Simulation summary

When GeWO5 in I4mm is calculated with PBEsol, the calculated band-gap energy is 1.80 eV.

When Ba2ZrHfO6 in P4/mmm (on the lattice of Ba2ZrTiO6) is calculated with HSE06, the calculated band-gap energy is 4.93 eV.